Task: estimate the rev-vdW-DF2 result for Rh(111) with adsorbed PFO.
Answer: d_min(O–Rh), adsorbate O to surface Rh 2.18 Å, d_min(P–Rh), adsorbate P to surface Rh 2.24 Å, r(O–P) within the adsorbate 1.55 Å and r(P–F) within the adsorbate 1.59 Å